First-principles data

spinel magnesium orthosilicate, Ga_Si defect, Ga doping level: 25%; GGA-PBE; net spin magnetic moment per cell: 0.999 μ_B; maximum local spin moment: 0.093 μ_B
tin(IV) selenide (SnSe2), Bi_Sn defect in a sheet, Bi doping level: 8.33%; GGA-PBE (remark: doubtful: the moment doesn't fit the electron count, so bands are partly filled on this k-mesh); net spin magnetic moment per cell: 0.500 μ_B; maximum local spin moment: 0.039 μ_B
ordered Hf0.5Zr0.5O2 (P-4m2, #115), N_O defect (next to 2 Hf), on 1 of 16 sublattice sites; optB88-vdW; net spin magnetic moment per cell: 1 μ_B; maximum local spin moment: 0.549 μ_B
ordered Cd0.5Hg0.5S0.5Se0.5 (P3m1, #156), Sb_Se defect, on 1 of 9 sublattice sites; GGA-PBEsol (remark: doubtful); net spin magnetic moment per cell: 0.498 μ_B; maximum local spin moment: 0.067 μ_B
InGaY2N4 (P-42m), Cd substituting for In, 1 in 4; GGA-PBE (remark: doubtful); net spin magnetic moment per cell: 0.155 μ_B; maximum local spin moment: 0.010 μ_B
PTO (PbTiO3) (Pm, #6), Bi_Pb defect, on 1 of 6 sublattice sites; LDA (remark: doubtful); net spin magnetic moment per cell: 0.000 μ_B; maximum local spin moment: 0.000 μ_B
Al6C3N2 (R-3m), neutral C vacancy (4-fold site), 33-atom cell; r²SCAN (remark: doubtful); net spin magnetic moment per cell: 0.375 μ_B; maximum local spin moment: 0.054 μ_B
Al3 As6 Ga2 In1 (Pm, #6), neutral V_As defect (site 5 of 6), calculated in a cell of 24 atoms; GGA-PBEsol (remark: doubtful); net spin magnetic moment per cell: 0.168 μ_B; maximum local spin moment: 0.020 μ_B